First-principles data

At the HSE06 level, the (010) surface of SiS2 in Pna21 (11.6 Å film) shows a computed E_g^dir of 3.784 eV.
At the HSE06+D3 level, BiSbTe3 in Pmn2_1, orthorhombic shows a computed E_g^dir of 1.057 eV.
According to HSE12s, a (1 0 0)-oriented surface of CaCu2GeSe4 in I-42m, tetragonal (12.2 Å thick film) has a computed E_g^dir of 2.036 eV.
At the HISS level, a (1 1 0)-oriented surface of AcSCl in F-43m, cubic (22.1 Å thick film) shows a computed E_g^dir of 4.538 eV.
At the r2SCAN level, a (10-11)-oriented surface of BaAl2Ti2O8 in P-3, trigonal (12.3 Å thick film) shows a computed E_g^dir of 4.790 eV.
According to WC, Sr3SSe2 in P-3m1, trigonal has a computed E_g^dir of 2.703 eV.
At the HSE06+D3 level, an atomically thin sheet of RhSeI in P2_1/m, monoclinic (2 monolayers) shows a computed E_g^dir of 1.951 eV.
At the HSE06+D3 level, an atomically thin sheet of TaSe2H in R3m, rhombohedral (number of layers: 1) shows a computed E_g^dir of 3.307 eV.
At the r2SCAN+D3(BJ) level, a sheet of TlAu3O6 in C2/m (1 layer) shows a computed E_g^dir of 2.503 eV.
At the HSE06 level, Ga3PAsSb in Cmc2_1, orthorhombic shows a computed E_g^dir of 1.029 eV.
At the HSE06 level, a (11-20)-oriented surface of NaLuSe2 in R-3m, rhombohedral (8.0 Å thick film) shows a computed E_g^dir of 3.071 eV.
At the r2SCAN+D3(BJ) level, HfS2 in R-3m, rhombohedral shows a computed E_g^dir of 2.208 eV.